Simulation summary

gaseous Sn(OH)(dmap), name: (1-dimethylamino-2-propoxo)(hydroxo)tin by B2GP-PLYP-D3(BJ)//ωB97X-D3(BJ) (remark: not checked against measurements; the ion is at best metastable) → anion VDE (rearranged anion structure) 1.06 eV